C3H7NO4 (space group Pna21) by hybrid DFT (HSE06) => calculated least direct gap 4.95 eV, calculated band gap with spin-orbit coupling 4.92 eV
Ba2IrPt3Sn4 (space group P-4m2) by DFT (r2SCAN) => interband ε2 (0.5 eV) 49, interband ε2 (0.75 eV) 44, interband ε2 (1 eV) 40, interband ε2 (1.25 eV) 24, interband ε2 (1.5 eV) 22, interband ε2 (2 eV) 12
Cs2HPZn (space group P2_1/m) by r²SCAN+rVV10 => mean electron effective mass 0.68 electron masses
NSnSr2 (space group Cmcm), 119Sn Mössbauer spectrum by r²SCAN+rVV10 => isomer shift against CaSnO3 or SnO2 (Sn) 2.33 mm/s, quadrupole splitting (Sn) 0.94 mm/s, field gradient Vzz (Sn) -11.2 ×10²¹ V/m², field gradient's asymmetry (Sn) 0.29
As3CuZr2 (space group P-4m2) by DFT (r2SCAN) => electrons per atom (filled shells, Zr 4d) 3.0, band centre from the Fermi level (filled shells, Zr 4d) -2.64 eV, electrons per atom (filled shells, Cu 3d) 9.7, band centre from the Fermi level (filled shells, Cu 3d) -3.07 eV, electrons per atom (filled shells, As 4s) 1.6, band centre from the Fermi level (filled shells, As 4s) -10.89 eV
Ni2SnZr2 (space group P4_2/mnm) by DFT (r2SCAN) => absorption of a small sphere in water (400 to 700 nm) 12 μm²/μm³, absorption of a small sphere in water (700 to 1350 nm) 4.0 μm²/μm³
As2InO8Y (space group I-4m2) by DFT (r2SCAN) => electrons per atom (filled shells, As 4s) 0.5, band centre from the valence band top (filled shells, As 4s) -8.01 eV, electrons per atom (filled shells, As 4p) 1.2, band centre from the valence band top (filled shells, As 4p) -4.32 eV, electrons per atom (filled shells, O 2p) 4.9, band centre from the valence band top (filled shells, O 2p) -2.01 eV
InTe3YZn (space group Cmcm) by r²SCAN+rVV10 => distance to the next valence band 0.46 eV